DFT results

antifluorite Mg2Sn (Fm-3m), Al substituting for Sn, 1 in 8
functional: PBEsol
density of states N(E) averaged over approximately E<sub>F</sub> ± 0.4 eV: 0.181 states/eV per atom

stishovite (SiO2) (P42/mnm), (110) surface, 5.9 Å film
functional: PBE+D3
ionisation energy: 8.14 eV
experiment: SiO2 (amorphous): ionisation energy 9.4 eV

Rb<sub>3</sub>Mn<sub>2</sub>Cl<sub>7</sub> (I4/mmm), neutral Cl vacancy (V<sub>Cl</sub>) (site 2 of 3), supercell size: 24 atoms
functional: PBE
computed max. energy gap near E<sub>F</sub>: 1.090 eV
computed highest occupied to lowest unoccupied eigenvalue gap: 0.000 eV

normal spinel Mg<sub>2</sub>TiO<sub>4</sub>, Cl replacing O (Cl<sub>O</sub>), x_Cl = 12.5%
functional: vdW-DF2
computed max. energy gap near E<sub>F</sub>: 2.803 eV
computed highest occupied to lowest unoccupied eigenvalue gap: 0.592 eV